diamond cubic Si [Fd-3m], Au on Si's site next to B on Si's site, net spin 2 μB at charge 0 and 3 μB at charge -1 / HISS (remark: the spin is unsure; the pair isn't bound at some charges; such values missed their lab check) / reorganisation energy λ for q = 0, starting at the q = -1 equilibrium geometry: 0.11 eV / Huang–Rhys factor on the q = 0 potential energy surface, starting from the q = -1 structure: 5.1 / effective vibrational quantum ħΩ at charge 0 along the generalized coordinate Q between charge states 0 and -1: 21 meV / reorganisation energy λ for q = -1, starting at the q = 0 equilibrium geometry: 0.11 eV / Huang–Rhys factor on the q = -1 potential energy surface, starting from the q = 0 structure: 5.1 / effective vibrational quantum ħΩ at charge -1 along the generalized coordinate Q between charge states 0 and -1: 22 meV